Calculated properties

[PBE0-1/3] Ga8Te3SeS4 (P1, no. 1): computed largest Eg near the Fermi energy = 2.494 eV, computed HOMO-LUMO energy gap ΔEHL = 2.494 eV
[HSE03] Al2B4N5As (R3): computed largest Eg near the Fermi energy = 4.125 eV, computed HOMO-LUMO energy gap ΔEHL = 4.125 eV
[r²SCAN+D4] Cd2Zn2SeTe3 (Pm, no. 6), neutral cadmium vacancy defect (next to 2 Se and 2 Te), simulation box of 32 atoms: computed largest Eg near the Fermi energy = 1.464 eV, computed HOMO-LUMO energy gap ΔEHL = 0.000 eV
[hybrid DFT (HSE06)] Ba2Ag2SeTeF2 (P4mm): computed largest Eg near the Fermi energy = 2.238 eV, computed HOMO-LUMO energy gap ΔEHL = 2.238 eV
[hybrid DFT (HSE06)] Ba2UZnO6 (Fm-3m, no. 225), neutral uranium vacancy defect, simulation box of 40 atoms (remark: doubtful: the moment doesn't fit the electron count, so bands are partly filled on this k-mesh): computed largest Eg near the Fermi energy = 2.614 eV, computed HOMO-LUMO energy gap ΔEHL = 0.000 eV, net spin magnetisation per cell = 1 Bohr magnetons, maximum site-projected spin moment = 0.055 Bohr magnetons
[HSE06+D3] ZrSe2Br2 (C2/m, no. 12): computed largest Eg near the Fermi energy = 2.072 eV, computed HOMO-LUMO energy gap ΔEHL = 2.072 eV
[hybrid DFT (HSE06)] Mg2ZrTiN4 (P2/m, no. 10), neutral nitrogen vacancy defect (next to 3 Mg, 1 Ti and 2 Zr), simulation box of 48 atoms: computed largest Eg near the Fermi energy = 1.052 eV, computed HOMO-LUMO energy gap ΔEHL = 0.000 eV
[HSEsol] K2MgSnTe4 (I-42m, no. 121): computed largest Eg near the Fermi energy = 1.690 eV, computed HOMO-LUMO energy gap ΔEHL = 1.690 eV
[N12-SX] chalcopyrite magnesium germanium phosphide, selenium substitutional on magnesium, on 1 of 8 sublattice sites: computed largest Eg near the Fermi energy = 1.716 eV, computed HOMO-LUMO energy gap ΔEHL = 1.716 eV; vs observed: undoped MgGeP2 (sphalerite, F-43m): band gap 2.0 eV
[DFT (LDA)] YCrO4F (C2/m, no. 12): computed largest Eg near the Fermi energy = 2.412 eV, computed HOMO-LUMO energy gap ΔEHL = 2.412 eV
[hybrid DFT (HSE06)] baddeleyite titanium dioxide: computed largest Eg near the Fermi energy = 3.836 eV, computed HOMO-LUMO energy gap ΔEHL = 3.836 eV; vs observed: TiO2 (phase not stated): band gap 3.2 eV (bulk)
[hybrid DFT (HSE06)] InAl7P4As4 (Pm, no. 6), neutral phosphorus vacancy defect (site 4 of 4), simulation box of 32 atoms (remark: doubtful: the run may have ended in a false, metastable or unconverged electronic or spin state): computed largest Eg near the Fermi energy = 0.677 eV, net spin magnetisation per cell = 0.000 Bohr magnetons, maximum site-projected spin moment = 0.000 Bohr magnetons